Q: What does PBE0-D3(BJ)//ωB97X-D3(BJ) give for the gas-phase dissociation Ru(OMe)3 → Ru(OMe)2 + OCH3 (remark: not checked against measurements)?
A: The D_0 is 2.66 eV.

Q: What does RPBE ΔSCF on r2SCAN+rVV10 geometries give for a C atom (bonded to H, 2 C and Hf; one of 5 alike) of intact adsorbed HfCp(NMe2)3 on bare NiAl(110) (coverage 1.08 per nm²) (remark: its lab check passed, but had no case like this; the hole is probably overscreened in this small cell; a charge-transfer final state, so the main line may lie higher)?
A: The C 1s BE (vs. EF, one-point calibration to experiment) is 285.41 eV.

Task: estimate the ωB97M-V//ωB97X-D3(BJ) result for the gas-phase dissociative ionization e⁻ + BF3(PMe3) → BF2(PMe3) + F⁺ + 2 e⁻ (remark: not checked against measurements).
Answer: thermochemical threshold at 0 K 24.41 eV

Q: What does ωB97M-V//PBE0-D3(BJ) give for the gas-phase reaction Ag(dmap) → Ag + dmap (dmap: 1-dimethylamino-2-propoxo) (remark: not checked against measurements)?
A: The bond dissociation enthalpy at 298 K is 225.6 kJ mol⁻¹, the ΔG (298 K, 1 bar) is 185 kJ mol⁻¹, the ΔG (500 K, 1 bar) is 156 kJ mol⁻¹ and the ΔG (700 K, 1 bar) is 128 kJ mol⁻¹.

Q: What does PBEsol ΔSCF on HSE06 geometries give for an O atom (bonded to 2 Si at 1.64 to 1.66 Å with an angle of 141°; 4.2 Å from the defect's centre; 0.1 Å into the Si from the interface) at a Si dangling bond (backed by three Si) (charge -1; 0.3 Å into the Si from the interface) in a stack of HfSiO4 on (001) silicon (remark: atoms' shifts narrowly missed their lab check; one small model of the interface; includes this model's interface dipole)?
A: The O 1s binding energy shift relative to the average inside the defect-free amorphous HfSiO4 is -0.67 eV, the O 1s core-level shift in the initial-state approximation, relative to the average for atoms inside the amorphous HfSiO4 in the absence of the defect is -0.09 eV and the screening contribution to the O 1s binding-energy shift with respect to the average inside the a-HfSiO4 without the defect is -0.58 eV.

Q: What does DFT (r2SCAN) give for the (312) twin interface in beta-tin (remark: r2SCAN puts another bulk phase lower; may depend on the cell's size)?
A: The distance from the centre of the largest interstitial void to the nearest atomic nucleus is 2.71 angstrom.

Task: estimate the DFT (PBEsol) result for a substitutional Ge dopant in rhodium metal (Rh) (remark: this method missed its lab check).
Answer: ΔEf at a hydrostatic volume change ΔV/V0 = -1.5% 11 meV, ΔEf at a hydrostatic volume change ΔV/V0 = +1.5% -14 meV, formation energy relative to the unstrained crystal at -2% biaxial strain in the (111) plane -6 meV, formation energy relative to the unstrained crystal at +2% biaxial strain in the (111) plane -56 meV, formation energy relative to the unstrained crystal at -1% strain under [100] uniaxial stress -1 meV and formation energy relative to the unstrained crystal at +1% strain under [100] uniaxial stress -7 meV

Q: What does HSE06 on r2SCAN geometries give for an O atom (bonded to 1 Ga and 3 Zn at 1.90 to 2.08 Å) in In-Ga-Zn oxide (amorphous, 1:1:4 metal atomic ratio) (quenched structure 4, no defects) (remark: such values missed their lab check; a learned potential made the glass)?
A: The ¹⁷O quadrupole coupling constant (C_Q) is -3.72 MHz.

Q: What does rev-vdW-DF2 give for SiI3 adsorbed on the Si-terminated Mo3Si(110) surface?
A: The sum of net atomic Bader charges over the adsorbate is -0.35 e, the adsorbate-induced work function change, one adsorbate per 1.35 nm² is 0.13 eV and the highest adsorbate normal-mode frequency (harmonic approximation) is 366 cm⁻¹.

Q: What does HSE06 (relaxed in HSE06) + transition-state theory with r2SCAN prefactors give for interstitial H in amorphous In-Ga oxide (In:Ga = 1:5) (180-atom sample no. 3) (remark: a learned potential made the glass; the activation energy is too high, to judge by measurements)?
A: The activation energy of the defect's diffusivity at charge +1, 100 to 400 °C is 1.64 eV and the Arrhenius pre-exponential of the diffusivity as log10(D0 in cm²/s), q = +1, T = 100–400 °C is -0.5.

Task: estimate the rev-vdW-DF2 result for the reaction Al(C2H5)3* → Al(C2H5)2* + C2H5* on Al-terminated θ-CuAl2(001) precovered with 21.9 Cu per nm² (1.46 nm² cell) (remark: this method missed its lab check on clean surfaces' barriers; the surface itself rearranges; the layer rearranges into a lower form than its reference; an adsorbed state may be short-lived; the layer has a lower arrangement that the search missed; counts from the reactant's rearranged layer; the layer is metastable).
Answer: ETS − EIS, with the adsorbed reactant as initial state 0.35 eV

Task: estimate the PBEsol + a wind-force scattering model result for the Ti solute–vacancy exchange jump into a neighboring Al site of aluminum (Al) (Fm-3m) (migration path of 2.83 Å, initial-to-final site vector (0, 0.5, 0.5) in crystal coordinates) (remark: the same calculation in r2SCAN missed its lab check).
Answer: wind effective charge–resistivity product K for current along the hop direction (negative if the atom is pushed with the electrons) -730 micro-ohm cm